Neutral V(Pt) in Hf2PtS6 (P-3m1) (periodic cell with 36 atoms) was studied in r2SCAN+D3(BJ), where its average nearest-neighbor outward relaxation at the defect site equals -0.145 Å and its maximum host-atom displacement Δr_max equals 0.872 Å.
Within LDA, a (11-20)-oriented surface of LiLuSTe (P3m1) (10.2-Å-thick slab) is found to have an EA of 3.48 eV.
Within HSE12s, a (100)-oriented surface of TaWN (P4/nmm) (7.7-Å-thick slab) is found to have a computed band-gap energy of 0.00 eV.
Within vdW-DF3-opt1, a 2D sheet of Cu2MoSe4 is found to have an EA of 4.40 eV.
NaAcPb2Se4 (I-4m2) was studied in r2SCAN, where its volume equals 29.8 Å3/atom.
A 2D sheet of V2Pt3S3Se7 (Cm) (2 ML) was studied in r2SCAN+D3(BJ) (remark: doubtful), where its EA equals 5.13 eV.
Within HSE06, a (10-10)-oriented surface of Cs2SnHgBr6 (R-3) (9.2-Å-thick slab) (remark: doubtful: the cells may differ in a second way, such as a distortion that only some of them made, so their differences needn't come from the stated change) is found to have a γ_surf of 0.01 J/m².
Within sX-LDA, a (100)-oriented surface of NaLiTe (P4/nmm) (11.2-Å-thick slab) is found to have an ionization potential (IP) of 5.10 eV.
Ba3SrSi6 (Amm2) was studied in HSE06 (remark: doubtful: it includes the strain energy of another functional's geometry), where its energy relative to the composition-weighted average of Sr2Si3 and Ba2Si3 in their Cmcm forms equals -1.252 meV atom⁻¹.
A (100)-oriented surface of BeHgZn3Te5 (Imm2) (8.5-Å-thick slab) was studied in N12 (remark: doubtful: it includes the strain energy of another functional's geometry), where its γ_surf equals 0.19 J/m².
Within HSE06, a (100)-oriented surface of Sr2Pt2Sn (C2/c) (9.8-Å-thick slab) (remark: doubtful) is found to have a DOS near E_F (about ±0.2 eV) of 0.283 states/eV per atom.
Within r2SCAN, As substituting for Ti in TiRh3 (Pm-3m) (1 in 8) is found to have a lattice parameter along the a axis of 3.821 Å, an average distance from the dopant site to its 12 nearest neighbors of 2.706 Å and a volume change per atom of 0.014 %.
Within HSE06, Sc(Nb) in A15 Nb3Al (Pm-3n) (substituted fraction x = 1/24) is found to have a substitutional energy of -0.08 eV.
A (100) film of Sc3SiN (about 9 Å thick (on the ordered crystal's own axes), with Ga for the outermost Sc) was studied in MS0, where its work function Φ equals 3.98 eV.
Ti4InBiN2 (P-6m2) was studied in HISS, where its DOS near E_F (about ±0.4 eV) equals 0.425 states/eV per atom.
Within HSEsol, a (100)-oriented surface of Mg2CdZn2S5 (I-4m2) (3.9-Å-thick slab) (remark: doubtful: it includes the strain energy of another functional's geometry) is found to have a γ_surf of 0.47 J/m².
Within MACE-MPA-0 (machine-learned potential), Sc2Pd8Zn2In3Ga (Immm) (remark: doubtful: it relaxed to a cell whose proportions differ from the given one's by over 8%) is found to have a volume of 16.7 Å3/atom.
Within r2SCAN, a (11-20)-oriented surface of PtAu3 (R-3m) (7.1-Å-thick slab) (remark: doubtful) is found to have a DOS near E_F (about ±0.2 eV) of 0.460 states/eV per atom.
Within r2SCAN, a (010)-oriented surface of MgCd2Zn2S5 (Cm) (3.9-Å-thick slab) is found to have an ionization potential (IP) of 6.42 eV.
A (100)-oriented surface of Ba2CuO3 (Immm) (7.5-Å-thick slab) was studied in MS-PBEl (remark: doubtful: it includes the strain energy of another functional's geometry), where its γ_surf equals 0.82 J/m².
TaV3Fe4P4 (Pm) was studied in optB86b-vdW (remark: doubtful: it includes the strain energy of another functional's geometry), where its E_f equals -0.86 eV per atom.
Within PET-OMat-S (machine-learned potential), MoRu2Al (P4/mmm) is found to have a volume of 14.1 Å3/atom.
Sr substituting for In in phi-AgIn2 (I4/mcm) (1 in 16) was studied in PBEsol, where its substitutional energy equals -1.09 eV.
Within r2SCAN, Ta3MnIr4 (Cmmm) is found to have a magnetic moment of 0.24 μ_B/atom.
A (001) film of In2Se (about 9 Å thick) was studied in WC, where its work function Φ equals 3.91 eV.
Within SOGGA, a (110)-oriented surface of Ir4CuAl5 (P4/mmm) (8.4-Å-thick slab) is found to have a DOS near E_F (about ±0.2 eV) of 0.403 states/eV per atom.
Within r2SCAN+SOC, a (11-20)-oriented surface of Sc4PtAu2Zn (R-3m) (11.7-Å-thick slab) is found to have a work function Φ of 3.74 eV.
CdO (I4/m) was studied in HSE06, where its computed largest E_g near the Fermi energy equals 1.597 eV and its computed energy separation between the highest filled and lowest empty states equals 1.597 eV. In experiments on CdO (phase not stated), the band gap is 0.84 eV (100 K, indirect, thermoreflectance).
Bi substituting for Sn (site 1 of 2) in Au4Hf2ZrSn4 (Fmm2) (1 in 12) was studied in PBEsol, where its computed largest E_g near the Fermi energy equals 0.397 eV and its computed energy separation between the highest filled and lowest empty states equals 0.000 eV.
TaW2Mo (Fm-3m) was studied in HSE06, where its DOS near E_F (about ±0.4 eV) equals 0.355 states/eV per atom.
Within HSE06, neutral V(Cd) (5-fold site) in CdZnGeO4 (Cm) (28-atom supercell, referenced to the pure elements) (remark: doubtful: it includes the strain energy of another functional's geometry) is found to have an E_form of 5.26 eV.
Neutral V(O) (next to 1 Pd) in Ra2PdO3 (Immm) (periodic cell with 30 atoms) was studied in PBEsol, where its DOS near E_F (about ±0.4 eV) equals 0.249 states/eV per atom.